We ran r2SCAN on the yttrium indium gallium nitride Y₂InGa₃N₆ in P31m (remark: doubtful: it includes the strain energy of another functional's geometry) and found that its energy of mixing from InGaN2 and YGaN2 in the P3m1 structure is -0.624 meV/atom.